At the PBEsol ΔSCF on r2SCAN+rVV10 geometries level, a Si atom (in SiH2; bonded to 2 H, and to 2 O of the surface) of the adsorbed product of the step O-H* + O-SiH3* → (O)2SiH2* + H2 (earlier: SiH3(NiPr2) binds at O-H and loses NiPr2 as HNiPr2) on a-InGaZnO4 functionalized with OH at 6.9 groups/nm² (θ = 0.86 nm⁻²) (remark: not checked against measurements; one small patch, and a learned potential made the glass; the surface is metastable, as it has a lower form; the product may have lower forms) shows a Si 2p3/2 CLS (reference: Si bonded to 3 H and N in SiH3(NiPr2) gas) of -0.49 eV.
According to r2SCAN + harmonic transition-state theory, an O-vacancy defect close to the Al2O3 (amorphous)/ZnO(11-20) heterointerface (2.3 Å into the ZnO from interface 1, total charge +1, reaction: H in the O vacancy → the vacancy + H on a nearby anion) (remark: one path at one site in one model; the products have a lower arrangement; only H's modes are counted; no tunnelling; not checked against measurements) has a reverse H/D kinetic isotope effect at 125 °C of 4.5 and a reverse H/D kinetic isotope effect at 400 °C of 2.5.
According to r2SCAN-D4//ωB97X-D3(BJ), the gas-phase dissociative electron attachment e⁻ + PHMe2 → PMe2⁻ + H (remark: not checked against measurements) has a reaction threshold energy from thermochemistry at 0 K of 2.76 eV.
At the LAK on r2SCAN geometries level, a Ga atom (neighbours O at 1.94, 1.94, 1.98, 1.99, 2.02 and 2.11 Å; nearest metal Ga at 2.77 Å; 2.63 Å from the defect) at interstitial H (charge 0; as a hydroxyl; nearest metals Ga at 2.1 Å, Ga at 2.5 Å, Ga at 2.6 Å, Ga at 3.0 Å and Ga at 3.0 Å) in amorphous form of Ga2O3 (remark: a learned potential made the glass; it may ionize in a larger cell; this form is never the stable one in HSE06) shows an atomic s spin population ρ_s in the PAW sphere of 0.004 electrons, a spin-up minus spin-down p occupancy of the atom's PAW sphere of 0.002 electrons and a d-orbital spin population in the atom's PAW sphere of 0.001 electrons.